| Crystal | Space group | System | Method | Result |
|---|---|---|---|---|
| zirconium monotelluride | Fm-3m | - | DFT (r2SCAN) | compression modulus 91 GPa |
| MgPtO3 | P6322 | - | DFT (r2SCAN) | E_f -1.37 eV per atom |
| CdMoN2 | P63mc | -0.5% uniaxial strain along [0001] | PET-MAD-S 1.6 (machine-learned potential) | average volume per atom 12.0 Å³/atom |
| Sr2NiTeO6 | Immm | spins up-up-down | hybrid DFT (HSE06) | magnetic moment 0.07 μ_B/atom |
| BaVBr6 | R-3 | - | DFT (r2SCAN) | highest spin moment of any atom 1.208 μB |
| CdMg2ZnS4 | P3m1 | P3m1 order with 30% unlike pairs | hybrid DFT (HSE06) | energy measured from that of the P3m1 ordering with an unlike-pair fraction of 20% -0.228 meV atom⁻¹ |
| BaIrGeO6 | P312 | +2% equibiaxial strain in (0001) | N12 | magnetic moment 0.29 μ_B/atom |
| TlBiF6 | R-3 | - | DFT (PBEsol) | crystal density 6.597 g/cm^3; mean nearest-neighbour distance 2.137 Å; unit cell dimension a 7.695 Å; c-axis lattice parameter 7.766 Å; mean bond length between the Bi site and its 6 nearest neighbours 2.026 Å |
| carbon bisulfide | Pbcn | 2 GPa | DFT-LDA | theoretical direct gap E_g,dir 2.506 eV |
| BaCuCrF6 | C2 | - | hybrid DFT (HSE06) | R(589 nm) 5.176 %; index of refraction at 589 nm 1.589; extinction coefficient at 589 nm 0.000; index of refraction at 193 nm 1.623; extinction coefficient at 193 nm 0.060 |
| Sr2Ti2Sb2OF2 | I4/mmm | - | SevenNet-0 (machine-learned potential) | E_f -2.25 eV per atom |
| Y2ScIrAl3Sn2 | Amm2 | - | SevenNet-0 (machine-learned potential) | wavenumber of the lowest-lying optical phonon at the Brillouin zone centre (negative if imaginary) 62.66 cm⁻¹ |